Computed values

Calculations on the [TiO(C9H7NO)(H2O)4]2+ cation in aqueous media (distorted octahedral, singlet, ligand bound by 1 phenolic O, protonated at ring N; ligand, in any protonation state: 8-hydroxyquinolinate) with ωB97M-V/SMD//B3LYP-D4 with no outer waters yield a partial charge on Ti from IAO population analysis of 1.40 e, an intrinsic atomic orbital charge on the 8-hydroxyquinolinate ligand of 0.47 e, an IAO charge per coordinated H2O (avg.) of 0.19 e, an IAO charge q(O) of the oxo group of -0.62 e and a q_IAO(most positive H) of 0.449 e.